We ran r2SCAN on orthorhombic Al1 S4 Y6 in Cmcm and found that its interband ε2 (3 eV) is 5.2 and its interband ε2 (5 eV) is 4.4.
When tetragonal Ag1 Hf4 Pd1 in P4/mmm is calculated with r2SCAN, the interband ε2 (0.5 eV) is 44, the interband ε2 (0.75 eV) is 37, the interband ε2 (1 eV) is 39, the interband ε2 (1.25 eV) is 29, the interband ε2 (1.5 eV) is 25 and the interband ε2 (2 eV) is 21.